formula; symmetry; system; method; remark; result
AuVNb2(110) surface; P4/mmm, No. 123; film 11.4 angstroms in thickness; DFT-HSE06; doubtful: it includes the strain energy of another functional's geometry; specific surface energy 2.00 J m⁻²
Zn3Mg4O7; I4/mmm, No. 139; -; DFT-HSE06; -; enthalpy of formation -2.20 eV/atom
Al4CoIr2(0001) surface; R-3m, No. 166; film 6.6 angstroms in thickness; BEEF-vdW; -; density of states N(E) averaged over approximately EF ± 0.2 eV 0.557 states/eV per atom
In6N3PAs2; P31m, No. 157; -; r²SCAN+D4; -; density of states N(E) averaged over approximately EF ± 0.4 eV 0.125 states/eV per atom
ordered Ga0.8Al0.2P0.2Sb0.8(100) surface; Imm2, No. 44; film 6.4 angstroms in thickness; DFT-r2SCAN; -; specific surface energy 0.65 J m⁻²
ordered Ba0.75Sr0.25Se0.75Te0.25; Immm, No. 71; -; DFT-HSE06; -; θD from elastic constants 212.2 K
Ga6Hf10C(10-11) surface; P-31m, No. 162; film 8.7 angstroms in thickness; DFT-HSE06; -; calculated energy band gap 0.00 eV
Fe2ZrBa3O9; P-3m1, No. 164; S-for-O substitution (SO) (next to 2 Fe), 3.7% S doping; DFT-r2SCAN; doubtful: the cells may differ in a second way, such as a distortion that only some of them made, so their differences needn't come from the stated change; "cell length a 5.784 Å; unit-cell edge length c 7.082 Å; average distance from the dopant site to its 2 nearest neighbors 2.286 Å; relative change in mean atomic volume 4.883 %"
Ag2BaSiSTe3; P1, No. 1; P-for-S substitution (PS), 1 out of 4; DFT-r2SCAN; doubtful: it includes the strain energy of another functional's geometry; energy of substitution 1.74 eV
In2Ga2BAs5; I-4m2; (100) surface, 7.9 Å film; optB88-vdW; -; calculated energy band gap 0.23 eV
Ga2Au3Ba; P6/mmm, No. 191; Hg-for-Au substitution (HgAu), 1 out of 18; r²SCAN+SOC; doubtful: it includes the strain energy of another functional's geometry; energy of substitution 0.48 eV
Cr2Ti3N5(001) surface; Immm, No. 71; film 7.3 angstroms in thickness; MS-PBEl; -; "density of states N(E) averaged over approximately EF ± 0.2 eV 0.425 states/eV per atom; spin polarization near EF 7.33 %; maximum local spin moment 2.516 Bohr magnetons"